Simulation summary

Gd9Bi5O5 [P4/n, tetragonal] | r²SCAN | relative change in magnetic moment per unit volumetric strain, (dM/M)/(dV/V) 0.01 | modulus of hydrostatic compression 74.9 GPa